First-principles data

Within PET-OMat-S (machine-learned potential), tetragonal GeO8SiZr2 (I-4) (ε_[100] = +1.6%, uniaxial) is found to have a strain-induced change in total energy of 2.246 meV/atom and a uniaxial stress (tension positive) of 4.383 GPa.
Within PET-OMAD-S (machine-learned potential), trigonal BGaP2 (P3m1) is found to have a cell volume per atom of 15.5 Å^3/atom.
Within MACE-MPA-0 (machine-learned potential), tetragonal Co2CuMnNi2Pt2 (P4/mmm) is found to have a lowest ω_opt(Γ) (< 0 if imaginary) of 54.56 cm-1.
Within DFT (PBE), M'-yttrium tantalate (under biaxial strain of +1.6% in the (001) plane, other dimensions fixed) is found to have a strain-induced change in total energy of 4.893 meV/atom and a mean in-plane normal stress in the tension-positive convention of 4.080 GPa.
CuInO3 (R3m) was studied in DFT (PBE), where its ΔEf equals -0.93 eV atom⁻¹.
Within DFT (PBE), a sheet of GeS4Sb2 is found to have an average nearest-neighbor distance of 2.661 angstrom, an out-of-plane distance between the outermost atoms of 10.15 angstrom, a length of lattice vector a of 3.865 angstrom and a mean radius of the first coordination shell around the sulfur site of 2.816 angstrom.
Within rSCAN, TiIrCo2 (P4/mmm) (+1% biaxial strain in the (110) plane) is found to have a computed band-gap energy of 0.00 eV.
Within DFT (PBEsol), trigonal ordered Ga0.5Al0.5N (P3m1) ((0001)-plane biaxial strain: -0.5%) is found to have a cell volume per atom of 10.8 Å^3/atom.
Within rev-vdW-DF2, hexagonal boron antimonide (BSb) (P-6m2) (remark: doubtful) is found to have a unit-cell parameter c of 7.563 angstrom.
Within DFT (PBEsol), monoclinic H4KN2Rb (Pm) (ε_[100] = +1.5%, uniaxial) (remark: doubtful) is found to have a harmonic mean of the directional hole effective masses of 1.502 m_e.
Within r2SCAN meta-GGA, trigonal CrN2Zr (P-3m1) (remark: not the ground state) is found to have an average DOS within approximately ±0.2 eV of the Fermi level of 0.245 states/eV per atom, a degree of spin polarisation around EF of 21.53 % and a largest atomic spin magnetic moment of 2.288 μ_B.
In experiments on GaP (phase not stated), the band gap is 2.26 eV (indirect, approximate). rhombohedral gallium phosphide (GaP) (R-3m) was studied in DFT (PBE), where its computed band-gap energy equals 0.82 eV.